Computed values

adsorbed CH2C(O)CHC(CH)O on Co(0001) was studied in rev-vdW-DF2, where its closest C(ads)–Co(surf) contact equals 1.91 Å, its closest O(ads)–Co(surf) contact equals 1.97 Å, its longest C-C bond length in the adsorbate equals 1.47 Å and its d_C–O of the adsorbed species equals 1.35 Å.
Within rev-vdW-DF2, SiCl3CH2CHCH2(ads) on CoSi(100) with Co/Si termination (remark: an adsorbed state has a lower form, perhaps behind a barrier) is found to have a closest C(ads)–Co(surf) contact of 2.04 Å, a closest Cl(ads)–Co(surf) contact of 2.39 Å, a longest C-C bond length in the adsorbate of 1.53 Å, a d_C–Si of the adsorbed species of 1.88 Å and a longest Si-Cl bond length in the adsorbate of 2.10 Å.
Within rev-vdW-DF2, CH2CHCH2 on Si-terminated CoSi2(111) is found to have a closest C(ads)–Co(surf) contact of 2.11 Å, a closest C(ads)–Si(surf) contact of 1.91 Å, a d_C–H of the adsorbed species of 1.10 Å and a longest C-C bond length in the adsorbate of 1.50 Å.
CCNC(ads) on CoAl(110) with Al/Co termination was studied in rev-vdW-DF2, where its closest C(ads)–Co(surf) contact equals 1.77 Å, its closest C(ads)–Al(surf) contact equals 2.24 Å, its internal C-C bond length of the adsorbate equals 1.29 Å and its longest C-N bond length in the adsorbate equals 1.34 Å.